First-principles data

Calculations on Pb4MgS4Se(100) surface in Imm2 (film 4.1 angstroms in thickness) with HSE06 yield a calculated electronic band gap of 2.49 eV.
With optB88-vdW, we obtain for PtMg4Si2(11-20) surface in R-3m (film 8.8 angstroms in thickness) (remark: doubtful: it includes the strain energy of another functional's geometry) a γ_surf of 1.09 J/m².
With r2SCAN, we obtain for In3Pd6Ag3Au2Ni in Cm an atomic volume of 17.0 Å^3/atom.
Experiment gives TaKO3 (Pm-3m) a band gap of 3.4 eV. Calculations on TaKO3 in C2/m with GW (G₀W₀@r2SCAN) yield a calculated widest band gap in the vicinity of the Fermi level of 6.384 eV and a calculated energy separation between the highest filled and lowest empty states of 6.384 eV.
With HSE06, we obtain for Al4Pt2Co in C2/m an atomic volume of 14.5 Å^3/atom.
With SOGGA, we obtain for Y4HfTiIr2Si4 in I-42m a calculated electronic band gap of 0.00 eV.
With r2SCAN, we obtain for Pd4W3HfSi4 in Pm a D(E) averaged from about 0.4 eV below to about 0.4 eV above EF of 0.432 states/eV per atom.
With HSE06, we obtain for the (100) surface of Na4OI2 in I4/mmm (6.9 Å film) a γ_surf of 0.27 J/m².
Calculations on MnCo4AgTe7Se in R3m with r2SCAN yield a D(E) averaged from about 0.4 eV below to about 0.4 eV above EF of 0.293 states/eV per atom, a spin polarization near EF of 22.04 %, a maximum local spin moment of 4.003 Bohr magnetons and a ΔH_mix relative to AgCo4MnSe8 (F-43m) and AgCo4MnTe8 (F-43m) of 12.31 meV/atom.
Calculations on AgPS4 in P-1 with mBEEF yield a calculated widest band gap in the vicinity of the Fermi level of 0.803 eV and a calculated energy separation between the highest filled and lowest empty states of 0.803 eV.
With MS1, we obtain for the (100) surface of CrP2 in C2/m (7.1 Å film) a calculated electronic band gap of 0.00 eV.
With PET-OMat-S (machine-learned potential), we obtain for ordered Cd0.5Zn0.5O in Cmc2_1 an atomic volume of 13.6 Å^3/atom.